Simulation summary

We ran LAK on r²SCAN geometries on an O atom (bonded to 2 Ga and 1 Zn; 2.85 Å from the defect) at interstitial H (charge +1; as a hydroxyl; nearest metals Ga at 2.4 Å, Zn at 2.6 Å, Ga at 2.6 Å, In at 2.7 Å and In at 2.7 Å) in amorphous InGaZnO4 cooled from the melt at 270 K/ps (remark: such values missed their lab check; a learned potential made the glass) and found that its ¹⁷O C_Q is 4.28 MHz. When gaseous InMe (name: methylindium) is calculated with binary-encounter-Bethe (BEB) theory on Hartree-Fock orbitals with an ωB97M-V threshold (remark: not checked against measurements), the σ_max (total electron-impact ionization) is 7.89 Å² and the electron ionization (EI) cross-section peak energy is 66 eV. We ran HISS on the dangling bond of a carbon antisite (top-layer silicon site, bonded to three carbon atoms) near the polar-face 4H-SiC–SiO2 interface of model 4 (0.9 Å into the 4H-SiC from interface 1, the Si face, (0001), of 4H-SiC against SiO2, total charge 0, reaction: C• + H2 → C-H + H) (remark: one path at one site in one model; the same calculation in HSE06 missed its lab check) and found that its forward activation energy is 0.62 eV, its reverse reaction barrier is 0.28 eV and its ΔE_rxn is 0.34 eV. We ran CCSD(T)//ωB97X-D3(BJ) on the gas-phase DEA channel CF2ICF2I + e⁻ → CF2ICFI⁻ (as loosely bound fragments) + F (parent molecule: tetrafluoro-1,2-diiodoethane) (remark: not checked against measurements) and found that its thermochemical threshold at 0 K is 1.54 eV. We ran rev-vdW-DF2//r²SCAN+rVV10 on Si(100)-(2×1), with one H on each dimer atom, after replacing 1.7 H per nm² by Br (1.18 nm² cell) (remark: r2SCAN+rVV10 missed its lab check on level shifts) and found that its shift of the vacuum level from the unmodified surface, relative to the potential deep in the slab is 0.36 eV. We ran r²SCAN-D4/SMD//B3LYP-D4 on the oxidative attack of H2O2 on the Si–Si bond of the SiGeSn model cluster Si(SiH3)(SnH3)(OH)-SiH3 in aqueous solution (3 additional explicit water molecules, 1 M etchant, single-step oxidation) (remark: this method missed its lab check; the change with temperature is unreliable; a lower path may exist) and found that its log10 of the per-bond transition state theory rate in s⁻¹ at 80 °C in 1 M etchant is -0.3. We ran r²SCAN on an In atom (bonded to 5 O; 3.45 Å from the defect) (the lower in shift of 2 such) at an O vacancy holding one H (charge -1; as H on metal; the missing O was bonded to 2 In and 1 Ga; nearest metals In at 2.0 Å, In at 2.0 Å, In at 3.4 Å, In at 3.4 Å and In at 3.5 Å) in amorphous In-Ga oxide (In:Ga = 3:1) (remark: not checked against measurements; a learned potential made the glass; metals trap two of the electrons, and in HSE06 such forms are almost never as stable as charge +1; without the cell's charged background, about 0.2 eV higher per unit of positive charge; with the core hole its sign may differ) and found that its initial-state indium 1s core-electron binding energy minus its mean value in the film without defects is -0.18 eV and its initial-state In 1s core-level binding energy shift relative to the same atom in the defect-free structure is -0.57 eV. When an O atom (in a molecule with no bond to the surface; bonded to C and Si; one of 3 alike) of intact adsorbed Si(nPr)(OMe)3 on amorphous SiO2 surface at a coverage of 4.1 Si-CH3 groups per nm² (surface coverage 0.69 nm⁻²) is calculated with PBEsol ΔSCF on r²SCAN+rVV10 geometries (remark: not checked against measurements; one small patch, and a learned potential made the glass), the core-level O 1s binding-energy shift (relative to O bonded to C and Si in gaseous Si(nPr)(OMe)3) is -0.65 eV. When Zr2CuSi4 [Cmcm] (DFT-r2SCAN optimised structure, c_0 < a_0 < b_0) is calculated with PBEsol + Boltzmann transport with a constant mean free path (remark: the same calculation in r2SCAN missed its lab check; a component's sign depends on the scattering that is assumed; so anisotropic that a polycrystal's value can lie far from the mean), the weak-field ordinary Hall coefficient at 295 K with the magnetic field along the a axis is 8.80 ×10⁻¹⁰ m³/C, the normal Hall coefficient at 295 K (low field along b, negative for n-type conduction) is 1.11 ×10⁻¹⁰ m³/C, the ordinary Hall coefficient R_0 in the low-field limit (T = 295 K, H ∥ c, negative for electrons) is 10.3 ×10⁻¹⁰ m³/C and the ordinary Hall effect (OHE) coefficient averaged over orientations at 295 K (weak field, negative for electrons) is 6.73 ×10⁻¹⁰ m³/C. We ran r²SCAN on an interstitial sodium atom in β-MoSi2 (remark: may be far off, from a poor partition) and found that its Bader charge of the Na atom in charge state +1 is 0.70 e and its Bader charge of the Na atom in charge state 0 is 0.70 e. When one Ne atom in hydrogenated amorphous silicon carbide (a-SiC:H, 42 at.% H, Si40C44H60 cell) (at the minimum-energy site of one simulation cell, centre 2.33 Å from the closest atom of the guest-free glass, closest contact Ne···H = 2.38 Å) is calculated with r²SCAN+rVV10 (remark: not checked against measurements; the glass is a bond-switching model), the energy of solution from the gas phase (negative if energetically favourable) is -0.10 eV and the ZPE correction to E_sol is 0.02 eV. When perovskite SrTiO3 with 1 La for Sr and 1 Na for Sr in 8 formula units (lowest arrangement found, stress-free, space group C2, pseudocubic axes a ≤ b ≤ c) is calculated with r²SCAN+rVV10 (remark: not checked against measurements; functionals disagree on whether it's polar; the cell is polar, so this may be a frozen ferroelectric's response; omits the quantum motion that keeps real SrTiO3 non-polar; includes local shifts around the defects), the ionic polarisation (point-charge model, formal valences) is 6.1 μC cm⁻². When SiBr4 adsorbed on the Ir(111)(2×2)-O surface with O in fcc hollows at 1/4 ML (0.98 intact molecules per nm²) is calculated with r²SCAN+rVV10 (remark: not checked against measurements; at best metastable, as a reacted form is lower in r2SCAN+rVV10), the E_slab+ads − E_slab − E_ads,free is -1.78 eV. When the reaction Se-Se + HF → Se-F + H-Se of one molecule with one Se-Se bond in GeSe2 (amorphous) (min. found across such bonds) is calculated with rev-vdW-DF2 on r²SCAN+rVV10 geometries (remark: the same calculation in r2SCAN+rVV10 missed its lab check on reaction energies; a learned potential made the glass), the reaction energy ΔE referenced to the isolated molecule and the bare glass, negative if favorable is 0.71 eV. We ran scalar-relativistic MP2 on a two-atom system of uncharged Cs and Re in free space (b = 0 trajectory on the lowest electronic state found, as a function of relative translational energy) (remark: not checked against measurements; lacks spin-orbit coupling, which matters here; less sure, as one determinant describes the pair poorly) and found that its minimum internuclear distance at a collision energy of 1 eV is 2.617 Å, its minimum internuclear distance at a collision energy of 3 eV is 2.158 Å and its minimum internuclear distance at a collision energy of 10 eV is 1.833 Å. We ran r²SCAN+rVV10 on Cl adsorption on bare α-MoO3(010) (coverage of 0.77 nm⁻²) and found that its deformation energy of the substrate is 0.02 eV, its interaction energy (E_int) of the distorted fragments, adsorbate and surface is -0.24 eV, its adsorption energy contribution from nonlocal vdW correlation is -0.12 eV and its ΔE_ZPE on adsorption is 0.01 eV. We ran CCSD(T)//ωB97X-D3(BJ) on Cl⁻ production by DEA to gas-phase RuClBr3 with RuBr3 as the neutral fragment (remark: not checked against measurements; some of this molecule's thresholds have a large triples correction) and found that its thermochemical threshold at 0 K is -1.02 eV. We ran ωB97M-V//ωB97X-D3(BJ) on the gas-phase reaction e + AlCl2(NiPr2) → AlCl2 + NiPr2⁺ + 2e with rearrangement of the cation (remark: not checked against measurements) and found that its thermochemical threshold at 0 K is 9.10 eV. We ran RPBE//r²SCAN+rVV10 on the reaction O-InMe2* + H2O → O-InMe(OH)* + CH4 (co-reactant's ligand exchange; following O-H* + InMe3 → O-InMe2* + CH4; the grafted In is bonded to one O and one OH of the surface) on hydroxylated (110) face of rutile SnO2 with 4.7 terminal OH and 4.7 bridging OH per nm² (1.29 nm² slab cell) (remark: r2SCAN+rVV10 missed its lab check on barriers; a lower path may exist; sensitive to the slab's thickness) and found that its activation barrier from the adsorbed state is 1.23 eV, its saddle-point energy relative to the separated reactants is 0.92 eV and its reverse activation energy from the adsorbed products is 1.75 eV. We ran CCSD(T)//PBE0-D3(BJ) on the gas-phase reaction AgBr → Ag + Br and found that its bond dissociation enthalpy at 298 K is 270.0 kJ mol⁻¹. We ran ωB97M-V/SMD//B3LYP-D4 on the cleavage of the Si–O bond in Si(CH3)3-OSi(OH)3 (a model cluster for a silylated oxide or low-k dielectric) by aqueous H2PO4⁻ (3 additional explicit water molecules, 1 M etchant, direct pathway without adduct formation) (remark: this method missed its lab check) and found that its ΔG_RC relative to isolated reactants (T = 25 °C) is 4.6 kJ mol⁻¹, its Gibbs energy of the transition state relative to the separated reactants (Si-O forms and Si-O breaks, 25 °C) is 113.7 kJ/mol and its relative free energy of the product complex (PC) at 25 °C, with the sum of the isolated reactants set to zero is 9.8 kJ mol⁻¹. When the reaction Ru(Me-amd)* + H* → Ru* + HMe-amd* on Ru(10-11) (HMe-amd: N,N'-dimethylacetamidine, Me-amd: N,N'-dimethylacetamidinate) is calculated with rev-vdW-DF2 (remark: this method missed its lab check; the saddle is only one stage's, and another may be higher; DFT didn't follow the whole path), the E_a relative to separately adsorbed reactants is 1.63 eV. We ran r²SCAN on a freestanding 1.12-nm-thick (10-10)-oriented thin film of MoP [P-6m2] ([0001] transport at 300 K, 8 atomic planes, top and bottom surfaces differ, upper one terminated by P) (remark: not checked against measurements) and found that its Sharvin conductance per unit width with E_F shifted by -0.2 eV is 8.32 G₀/nm, its Sharvin conductance per unit width with E_F shifted by -0.1 eV is 7.67 G₀/nm, its Sharvin conductance per unit width with E_F shifted by +0.1 eV is 8.46 G₀/nm and its Sharvin conductance per unit width with E_F shifted by +0.2 eV is 7.62 G₀/nm. When C on Al's site next to C on O's site in alpha-Al2O3 [R-3c] (charge -3, atom: Al with 6 O at 1.83 to 2.29 Å and 1 C at 2.06 Å, 2.1 Å from the defect) is calculated with PBEsol ΔSCF on r²SCAN geometries (remark: such values missed their lab check, which had only other elements), the E_B(Al 2p) − E_B(Al 2p, perfect crystal) is -0.96 eV. We ran scalar-relativistic r²SCAN on a two-atom system of uncharged Br and Ta in free space (putative electronic ground state) and found that its ε_HOMO(R = 1.4 Å) is -4.08 eV, its ε_HOMO(R = 1.5 Å) is -3.77 eV, its ε_HOMO(R = 1.6 Å) is -3.64 eV, its ε_HOMO(R = 1.8 Å) is -3.68 eV, its ε_HOMO(R = 2 Å) is -3.41 eV and its ε_HOMO(R = 2.2 Å) is -3.80 eV. When the gas-phase abstraction Ir(MeCp)(cod) + OH → Ir(cyclo[C(CH2)CHCHCHCH])(cod) + H2O (cod: 1,5-cyclooctadiene) is calculated with transition-state theory with Eckart tunneling on PBE0-D3(BJ)//ωB97X-D3(BJ) (remark: not checked against measurements; overstated, as the saddle lies below the reactants), the log10 rate constant (cm3 molecule-1 s-1, 100 °C, high-P limit) is -10.0, the log10 rate constant (cm3 molecule-1 s-1, 200 °C, high-P limit) is -10.7, the log10 rate constant (cm3 molecule-1 s-1, 300 °C, high-P limit) is -11.2 and the log10 rate constant (cm3 molecule-1 s-1, 400 °C, high-P limit) is -11.5. When chlorine at the Σ13 (510)[001] symmetric tilt boundary of body-centered cubic Mo (areal solute density 1/0.76 nm⁻²) is calculated with PBEsol (remark: only its sign in r2SCAN was checked against measurements), the solute-induced change in the work of separation per solute atom in the Rice-Wang model, solute staying where cleavage leaves it (negative = embrittling) is -3.13 eV. We ran optB88-vdW//r²SCAN+rVV10 on methanethiol adsorbed on bare TiN(100) slab (lateral cell area: 1.16 nm²) (remark: not checked against measurements) and found that its molecular E_ads, negative for exothermic adsorption is -0.78 eV. We ran r²SCAN-D4//ωB97X-D3(BJ) on the gas-phase dissociation TeHF → TeF + H (remark: not checked against measurements) and found that its ΔE_diss(0 K) is 2.59 eV. When the entrance-channel complex of the gas-phase HF + Si(OH)(OSiH3)3 → H2O + SiF(OSiH3)3 reaction (singlet; second reactant: a molecular model of a lone silanol; surface modeled: silica) is calculated with PBE0-D3(BJ)//ωB97X-D3(BJ) (remark: not checked against measurements), the ΔH(298 K) relative to separated reactants is -31.4 kJ mol⁻¹. We ran ωB97M-V//PBE0-D3(BJ) on the gas-phase reaction Al(vinyl)3 → Al(vinyl)2 + vinyl (remark: not checked against measurements) and found that its bond dissociation enthalpy at 298 K is 397.2 kJ mol⁻¹, its reaction free energy at 298 K and 1 bar is 344 kJ mol⁻¹, its reaction free energy at 500 K and 1 bar is 306 kJ mol⁻¹ and its reaction free energy at 700 K and 1 bar is 269 kJ mol⁻¹. We ran RPBE//rev-vdW-DF2 on c-[CH(CH2CH3)CH2CH2CH2CH2] adsorbed on RuAl(100) with Al termination (remark: the same calculation in rev-vdW-DF2 missed its lab check) and found that its chemisorption or physisorption energy (negative if bound) is 0.22 eV and its energy of formation from CH4(g) and H2(g) is 5.89 eV.